crystal & symmetry & system & method & calculated band gap [eV] & lab value \\
\hline
Cu2Sn3 & - & thin film exposing the (0001) face, about 8 Å thick & DFT (PBEsol) & 0.00 & - \\
Fe4Ni5PtCu2 & I4/mmm, No. 139 & - & GAM & 0.00 & - \\
La3Zn2 & I4/mmm, No. 139 & (101) surface, 11.0 Å film & r2SCAN+SOC & 0.00 & - \\
Pd4Cu3Sn2 & C2/m, No. 12 & (100) surface, 8.0 Å film & hybrid DFT (HSE06) & 0.00 & - \\
Ni2B & Pnma & (001) surface, 6.2 Å film & DFT (LDA) & 0.00 & bulk Ni2B (I4/mcm): band gap = 0 eV (metallic, no gap) \\
Ag3Zn3Al & P63/m, No. 176 & (0001) surface, 4.4 Å film & DFT (PBEsol) & 0.00 & - \\
Cu2HfSe2S & P21/m, No. 11 & - & hybrid DFT (HSE06) & 1.24 & - \\
MoCr & Pm-3m, No. 221 & (110) surface, 6.3 Å film & hybrid DFT (HSE06) & 0.00 & - \\
Fr2RbNbTe4 & I-42m & - & hybrid DFT (HSE06) & 1.93 & - \\
SeO2 & P41212, No. 92 & - & hybrid DFT (HSE06) & 3.66 & - \\
Mo2SeTe3 & Cm, No. 8 & two-dimensional crystal, 2 layers & hybrid DFT (HSE06) & 1.29 & - \\
ε-FeSi & P213, No. 198 & - & r2SCAN+rVV10 & 0.33 & band gap = 0.04 eV (approximate, correlated semiconductor, low-temperature gap) \\
LaPdAuGe2 & P4/nmm, No. 129 & - & hybrid DFT (HSE06) & 0.00 & - \\
ThNAt & P4/nmm, No. 129 & - & HSE06+D3(BJ) & 3.55 & - \\
InGa3N2As2 & P3m1, No. 156 & (11-20) surface, 3.6 Å film & hybrid DFT (HSE06) & 2.63 & - \\
TaVMo & - & thin film exposing the (100) face, about 8 Å thick (on the ordered crystal's own axes) & rMS-RPBEl & 0.00 & - \\
Li2CdSiSe4 & I-42m, No. 121 & - & r2SCAN0 & 3.82 & - \\
Nb5Al3 & I4/mcm, No. 140 & - & vdW-DF3-opt2 & 0.00 & - \\
RaMgPH & P3m1 & - & SCAN0 & 3.64 & - \\
Sr2Pd2Ga & C2/c, No. 15 & (100) surface, 9.8 Å film & hybrid DFT (HSE06) & 0.00 & - \\
LaScPd2Ga2 & - & (10-10) film, about 12 Å thick, with In for the outermost Ga & HISS & 0.00 & - \\
ZrAg5 & P4/mmm, No. 123 & (110) surface, 6.2 Å film & DFT (LDA) & 0.00 & - \\
HgZnTe2 & Pmn21, No. 31 & (100) surface, 8.9 Å film & DFT (r2SCAN) & 1.42 & - \\
GdPtSi & - & (110) film, about 7 Å thick, with Pd for the outermost Pt & hybrid DFT (HSE06) & 0.00 & - \\
CoCrAs2 & Pmn21, No. 31 & - & HSEsol & 0.00 & - \\
Nb4Mo2SiGe3 & Amm2, No. 38 & - & hybrid DFT (HSE06) & 0.00 & - \\
BeZn2SSe2 & Imm2 & (100) surface, 5.7 Å film & DFT (PBEsol) & 1.69 & - \\
Sc2InN3 & Pmmn, No. 59 & (010) surface, 9.1 Å film & HSEsol & 2.11 & - \\
Y3PtIn3Sn2 & P-62m, No. 189 & - & hybrid DFT (HSE06) & 0.00 & - \\
Pb3CdS4 & Imm2, No. 44 & (100) surface, 8.1 Å film & hybrid DFT (HSE06) & 2.26 & - \\
La2AuGe & P4/mmm, No. 123 & (110) surface, 5.1 Å film & hybrid DFT (HSE06) & 0.00 & - \\
Ba4SiCl4 & C2/m, No. 12 & (010) surface, 9.3 Å film & hybrid DFT (HSE06) & 0.81 & - \\